Computed values

BaAg2Sn2 (I4/mmm), r2SCAN structure by r2SCAN + Boltzmann transport with a constant relaxation time (remark: this method missed its lab check on Hall coefficients for a constant mean free path) => normal Hall coefficient at 295 K (low field along a, negative for n-type conduction) 2.16 ×10⁻¹⁰ m³/C, low-field ordinary Hall coefficient R<sub>H</sub> at 295 K for B ∥ c -0.130 ×10⁻¹⁰ m³/C, ordinary Hall coefficient R<sub>0</sub> in the weak-field limit at 295 K, averaged over directions (negative for electron-like carriers) 1.40 ×10⁻¹⁰ m³/C
LuCu4Al8 (I4/mmm), r2SCAN structure by PBEsol + Boltzmann transport with a constant relaxation time (remark: the same calculation in r2SCAN missed its lab check on Hall coefficients for a constant mean free path; a component's sign depends on the scattering that is assumed) => normal Hall coefficient at 295 K (low field along a, negative for n-type conduction) 4.76 ×10⁻¹⁰ m³/C, low-field ordinary Hall coefficient R<sub>H</sub> at 295 K for B ∥ c 2.78 ×10⁻¹⁰ m³/C, ordinary Hall coefficient R<sub>0</sub> in the weak-field limit at 295 K, averaged over directions (negative for electron-like carriers) 4.10 ×10⁻¹⁰ m³/C
LuPd<sub>2</sub>Si<sub>2</sub> (I4/mmm), r2SCAN lattice parameters and atomic positions by PBEsol + Boltzmann transport with a constant relaxation time (remark: the same calculation in r2SCAN missed its lab check on Hall coefficients for a constant mean free path) => normal Hall coefficient at 295 K (low field along a, negative for n-type conduction) 0.985 ×10⁻¹⁰ m³/C, low-field ordinary Hall coefficient R<sub>H</sub> at 295 K for B ∥ c -0.803 ×10⁻¹⁰ m³/C, ordinary Hall coefficient R<sub>0</sub> in the weak-field limit at 295 K, averaged over directions (negative for electron-like carriers) 0.389 ×10⁻¹⁰ m³/C
YPb<sub>2</sub> (Cmcm), r2SCAN cell and atomic positions, with b > a > c by r2SCAN + SOC + Boltzmann transport with a constant mean free path (remark: the same calculation in r2SCAN missed its lab check; a component's sign depends on the scattering that is assumed) => normal Hall coefficient at 295 K (low field along a, negative for n-type conduction) 0.453 ×10⁻¹⁰ m³/C, ordinary low-field Hall coefficient R<sub>H</sub> for B ∥ b at 295 K (negative for electrons) 0.866 ×10⁻¹⁰ m³/C, low-field ordinary Hall coefficient R<sub>H</sub> at 295 K for B ∥ c 0.447 ×10⁻¹⁰ m³/C, ordinary Hall coefficient R<sub>0</sub> in the weak-field limit at 295 K, averaged over directions (negative for electron-like carriers) 0.589 ×10⁻¹⁰ m³/C
LaRu2P2 (I4/mmm), r2SCAN structure by HSE06 + Boltzmann transport with a constant mean free path (remark: the same calculation in r2SCAN missed its lab check) => normal Hall coefficient at 295 K (low field along a, negative for n-type conduction) 1.72 ×10⁻¹⁰ m³/C, low-field ordinary Hall coefficient R<sub>H</sub> at 295 K for B ∥ c -4.20 ×10⁻¹⁰ m³/C, ordinary Hall coefficient R<sub>0</sub> in the weak-field limit at 295 K, averaged over directions (negative for electron-like carriers) -0.252 ×10⁻¹⁰ m³/C
monoclinic TaNi<sub>3</sub>, relaxed using the r2SCAN functional, a the shortest axis and c the longest by PBEsol + Boltzmann transport with a constant relaxation time (remark: the same calculation in r2SCAN missed its lab check on Hall coefficients for a constant mean free path; the mean Hall coefficient's sign depends on the scattering that is assumed; so anisotropic that a polycrystal's value can lie far from the mean) => ordinary Hall coefficient R<sub>0</sub> in the weak-field limit at 295 K, averaged over directions (negative for electron-like carriers) 4.55 ×10⁻¹⁰ m³/C
Pd<sub>3</sub>Pb<sub>2</sub>As (Cmc2<sub>1</sub>), r2SCAN-optimized geometry, lattice parameters a > b > c by r2SCAN + Boltzmann transport with a constant relaxation time (remark: this method missed its lab check on Hall coefficients for a constant mean free path) => normal Hall coefficient at 295 K (low field along a, negative for n-type conduction) -3.59 ×10⁻¹⁰ m³/C, ordinary low-field Hall coefficient R<sub>H</sub> for B ∥ b at 295 K (negative for electrons) -1.58 ×10⁻¹⁰ m³/C, low-field ordinary Hall coefficient R<sub>H</sub> at 295 K for B ∥ c -4.44 ×10⁻¹⁰ m³/C, ordinary Hall coefficient R<sub>0</sub> in the weak-field limit at 295 K, averaged over directions (negative for electron-like carriers) -3.20 ×10⁻¹⁰ m³/C
LaCu4P3 (P4/nmm), r2SCAN structure by r2SCAN + SOC + Boltzmann transport with a constant mean free path (remark: the same calculation in r2SCAN missed its lab check; a component's sign depends on the scattering that is assumed) => normal Hall coefficient at 295 K (low field along a, negative for n-type conduction) 15.9 ×10⁻¹⁰ m³/C, low-field ordinary Hall coefficient R<sub>H</sub> at 295 K for B ∥ c 2.94 ×10⁻¹⁰ m³/C, ordinary Hall coefficient R<sub>0</sub> in the weak-field limit at 295 K, averaged over directions (negative for electron-like carriers) 11.6 ×10⁻¹⁰ m³/C
Li<sub>2</sub>BaSi (Pmmn), r2SCAN-optimized geometry with lattice parameters a < c < b by LAK + Boltzmann transport with a constant mean free path (remark: the same calculation in r2SCAN missed its lab check; its Fermi surface is small, so slight doping could change this greatly; the mean Hall coefficient's sign depends on the scattering that is assumed; so anisotropic that a polycrystal's value can lie far from the mean) => normal Hall coefficient at 295 K (low field along a, negative for n-type conduction) -263 ×10⁻¹⁰ m³/C, ordinary low-field Hall coefficient R<sub>H</sub> for B ∥ b at 295 K (negative for electrons) -499 ×10⁻¹⁰ m³/C, low-field ordinary Hall coefficient R<sub>H</sub> at 295 K for B ∥ c 981 ×10⁻¹⁰ m³/C, ordinary Hall coefficient R<sub>0</sub> in the weak-field limit at 295 K, averaged over directions (negative for electron-like carriers) 72.9 ×10⁻¹⁰ m³/C
AuCu3-type LuGa<sub>3</sub>, r2SCAN lattice parameters and atomic positions by r2SCAN + SOC + Boltzmann transport with a constant mean free path (remark: the same calculation in r2SCAN missed its lab check) => low-field Hall coefficient R<sub>0</sub> at T = 295 K -0.282 ×10⁻¹⁰ m³/C
MnP-type PdGe (Pnma), r2SCAN structure, axes b < a < c by r2SCAN + Boltzmann transport with a constant relaxation time (remark: this method missed its lab check on Hall coefficients for a constant mean free path; a component's sign depends on the scattering that is assumed) => normal Hall coefficient at 295 K (low field along a, negative for n-type conduction) -0.300 ×10⁻¹⁰ m³/C, ordinary low-field Hall coefficient R<sub>H</sub> for B ∥ b at 295 K (negative for electrons) -2.60 ×10⁻¹⁰ m³/C, low-field ordinary Hall coefficient R<sub>H</sub> at 295 K for B ∥ c 0.507 ×10⁻¹⁰ m³/C, ordinary Hall coefficient R<sub>0</sub> in the weak-field limit at 295 K, averaged over directions (negative for electron-like carriers) -0.797 ×10⁻¹⁰ m³/C
Rh (Fm-3m) by r2SCAN + Boltzmann transport with electron-phonon scattering (remark: this method missed its lab check on Hall coefficients for a constant mean free path) => low-field Hall coefficient R<sub>0</sub> at T = 295 K 0.771 ×10⁻¹⁰ m³/C, Hall mobility limited by electron-phonon scattering at T = 295 K 17 cm²/(V s)
BaAg2Ge2 (I4/mmm), r2SCAN structure by HSE06 + Boltzmann transport with a constant relaxation time (remark: the same calculation in r2SCAN missed its lab check on Hall coefficients for a constant mean free path) => normal Hall coefficient at 295 K (low field along a, negative for n-type conduction) 0.256 ×10⁻¹⁰ m³/C, low-field ordinary Hall coefficient R<sub>H</sub> at 295 K for B ∥ c -0.436 ×10⁻¹⁰ m³/C, ordinary Hall coefficient R<sub>0</sub> in the weak-field limit at 295 K, averaged over directions (negative for electron-like carriers) 0.025 ×10⁻¹⁰ m³/C
LiPdH (P4/mmm), r2SCAN lattice parameters and atomic positions by HSE06 + Boltzmann transport with a constant mean free path (remark: the same calculation in r2SCAN missed its lab check; a component's sign depends on the scattering that is assumed) => normal Hall coefficient at 295 K (low field along a, negative for n-type conduction) -3.23 ×10⁻¹⁰ m³/C, low-field ordinary Hall coefficient R<sub>H</sub> at 295 K for B ∥ c 3.15 ×10⁻¹⁰ m³/C, ordinary Hall coefficient R<sub>0</sub> in the weak-field limit at 295 K, averaged over directions (negative for electron-like carriers) -1.10 ×10⁻¹⁰ m³/C
ordered PtCd<sub>0.5</sub>Zn<sub>0.5</sub> (P4/mmm), r2SCAN lattice parameters and atomic positions by HSE06 + Boltzmann transport with a constant relaxation time (remark: the same calculation in r2SCAN missed its lab check on Hall coefficients for a constant mean free path) => normal Hall coefficient at 295 K (low field along a, negative for n-type conduction) -0.048 ×10⁻¹⁰ m³/C, low-field ordinary Hall coefficient R<sub>H</sub> at 295 K for B ∥ c 1.22 ×10⁻¹⁰ m³/C, ordinary Hall coefficient R<sub>0</sub> in the weak-field limit at 295 K, averaged over directions (negative for electron-like carriers) 0.376 ×10⁻¹⁰ m³/C
LuPtIn (P-62m), r2SCAN lattice parameters and atomic positions by r2SCAN + SOC + Boltzmann transport with a constant mean free path (remark: the same calculation in r2SCAN missed its lab check; so anisotropic that a polycrystal's value can lie far from the mean) => normal Hall coefficient at 295 K (low field along a, negative for n-type conduction) 1.83 ×10⁻¹⁰ m³/C, low-field ordinary Hall coefficient R<sub>H</sub> at 295 K for B ∥ c 5.66 ×10⁻¹⁰ m³/C, ordinary Hall coefficient R<sub>0</sub> in the weak-field limit at 295 K, averaged over directions (negative for electron-like carriers) 3.11 ×10⁻¹⁰ m³/C